First-principles data

compound, system, method, remark, "highest energy on the proposed pathway, relative to the vapor-phase reactant [eV]"
decomposition of surface-bound MoO2Cl2 to surface-bound MoO2Cl and Cl on Mo(321) with 7.2 coadsorbed CH3 per nm², lateral cell area: 1.11 nm², r2SCAN+rVV10//rev-vdW-DF2, "the same calculation in rev-vdW-DF2 missed its lab check on clean surfaces' barriers; the barrier may be too high, as the path starts above the reactants' lowest state; the layer rearranges into a higher form than its reference, and a lower one may exist; the search may have missed a lower arrangement of the layer; no saddle was found on the path", -3.77